First-principles data

When CdTi2Mo in No. 123 is calculated with PBEsol, the softest optical mode frequency at q = 0 (negative if unstable) is 128.0 cm⁻¹, the ab-plane electron-phonon resistivity at room temperature is 33.95 uOhm cm, the phonon-limited electrical resistivity ρc at room temperature is 32.96 uOhm cm, the EPC constant λ is 0.537 and the electron MFP at room temperature is 3.802 nm.
When SiGe3 in No. 160 is calculated with PBEsol, the softest optical mode frequency at q = 0 (negative if unstable) is 53.65 cm⁻¹.
When Cs2AgI in No. 123 is calculated with PBEsol, the softest optical mode frequency at q = 0 (negative if unstable) is 39.19 cm⁻¹, the mean high-frequency relative permittivity is 5.114 and the isotropically averaged refractive index n(λ → ∞) is 2.261.
We ran HSE06 on SrPbS2O8 in No. 164 (cell parameters taken from SrCaS2O8) and found that its softest optical mode frequency at q = 0 (negative if unstable) is -75.94 cm⁻¹.
When TiCu2Al in No. 10 is calculated with SevenNet-l3i5 (machine-learned potential), the softest optical mode frequency at q = 0 (negative if unstable) is 60.84 cm⁻¹.
We ran PBEsol on Cs2PbF6 in No. 164 (pressurized to 3 GPa) and found that its softest optical mode frequency at q = 0 (negative if unstable) is 71.50 cm⁻¹, its mean high-frequency relative permittivity is 2.658 and its isotropically averaged refractive index n(λ → ∞) is 1.630.
We ran r2SCAN+D3(BJ) on Ti2Sn3S10 in No. 164 and found that its softest optical mode frequency at q = 0 (negative if unstable) is 15.98 cm⁻¹.
When C54 titanium digermanide in No. 70 (uniaxially strained by -0.5% along [001]) is calculated with PBEsol, the softest optical mode frequency at q = 0 (negative if unstable) is 93.69 cm⁻¹.